Calculated properties

Calculations on Mg2In2O5 (space group P63/mmc) with MACE-MPA-0 (machine-learned potential) yield a shear modulus (Hill average) of 41.86 GPa, a Young's modulus (Hill average) of 112.7 GPa, an elastic constant C11 of 192.4 GPa, an elastic constant C12 of 134.0 GPa, an elastic constant C13 of 68.55 GPa and an elastic constant C33 of 186.4 GPa.